Calculated properties

Within HISS, Mn2Pt10AsP (I4/mmm) (spins ferromagnetic) is found to have a density of states within about 0.4 eV of the Fermi level of 0.297 states/eV per atom, a spin polarisation near the Fermi level of 1.37 % and a largest spin moment on one atom of 4.541 μB.

Within r²SCAN+D3(BJ), Pt5Se9Te (#8) (under uniaxial strain of -3.6% in the [001] direction) is found to have a density of states within about 0.4 eV of the Fermi level of 0.249 states/eV per atom, an energy relative to the unstrained cell of 5.634 meV/atom and a uniaxial stress, positive in tension of -2.273 GPa.

Within r²SCAN, PtRu5CoTa5 (#44) is found to have a density of states within about 0.4 eV of the Fermi level of 0.713 states/eV per atom.

PdMoO4 (P2/c) was studied in optB88-vdW, where its density of states within about 0.4 eV of the Fermi level equals 0.463 states/eV per atom.